First-principles data

r²SCAN+SOC run on Zr₆PdSe₂ (#189), (101̄0) surface plane, t_film = 6.4 Å finished: work function Φ = 3.6 eV
HISS run on CoNi₃ (#139) finished: calculated energy band gap = 0.0 eV
vdW-DF-cx run on CrMnIrSi (#216) (remark: doubtful) finished: average DOS within approximately ±0.2 eV of the Fermi level = 0.283 states/eV per atom, average electron speed at the Fermi level = 2.323 10⁵ m/s, spin polarization P close to the Fermi level = 91.10 %, maximum local spin moment = 2.677 μB
LDA+U run on Ruddlesden-Popper Sr2TiO4 (I4/mmm), K substituting for Sr, 1 in 10 (remark: doubtful: the moment doesn't fit the electron count, so bands are partly filled on this k-mesh) finished: total magnetic moment per cell = 0.704 μB, maximum local spin moment = 0.071 μB
AM05 run on Nb₂WSiGe₅ (#5) finished: average DOS within approximately ±0.4 eV of the Fermi level = 0.349 states/eV per atom
OFR2 run on TaIr (P4/mmm), Nb substituting for Ta, 25% Nb finished: average DOS within approximately ±0.4 eV of the Fermi level = 0.771 states/eV per atom
HSE06 run on IrPTe (#29), (010) surface plane, t_film = 18.2 Å finished: electron affinity χ = 4.1 eV
r2SCAN run on MnZnGa₄O₈ (#216) finished: formation energy from the elements = -2.1 eV per atom